Computed values

Crystal & System & Functional & Remark & Vertical level above valence band of amorphous In2O3 (charge 0 to -1) [eV] & Relaxation energy after the vertical transition (charge 0 to -1) [eV] & Mass-weighted displacement ΔQ between the charge states (0/-1) [amu^½ Å] \\
\hline
In on Hf's site near the interface of amorphous HfO2 on amorphous In2O3 & 1.3 Å into the amorphous HfO2 from interface 1, at a site bonded to 6 O & DFT-HSE06 & one site in one model; a metastable level; not converged with the cell's size; this method missed its lab check; includes rebonding & 2.89 & 1.76 & 17.5 \\